Simulation summary

We ran SCAN+rVV10 on CuNCO (Cmcm) and found that its electron effective mass m* is 0.54 m₀.
When trigonal V3Ta2TiN6 (P3m1, #156) is calculated with PBEsol, the density of states within about 0.4 eV of the Fermi energy is 0.350 states/eV per atom, the Hill-averaged shear modulus G_H is 238.8 GPa, the E_VRH is 579.6 GPa, the elastic constant C11 is 621.2 GPa, the elastic constant C12 is 197.8 GPa and the elastic constant C13 is 135.8 GPa.